Computed values

| formula | space group | method | result |
|---|---|---|---|
| Al3RhIr2Mg3 | No. 189 | r2SCAN+SOC | calculated band gap 0.0 eV |
| PtSi4C4Sn | No. 156 | PET-OMat-S (machine-learned potential) | C44 29.75 GPa; Poisson's ratio from the Hill-averaged bulk and shear moduli 0.320 |